DFT results

1. η-W6Fe6C(111), Fe-terminated, with 3 W beneath: r2SCAN work function 4.5 eV